Computed values

Ca3LaSe4 in Cmmm by r2SCAN-L -> calculated E_gap 0.00 eV
Heusler MnCo2Sn, +1% biaxial strain in the (111) plane by BLYP -> calculated E_gap 0.00 eV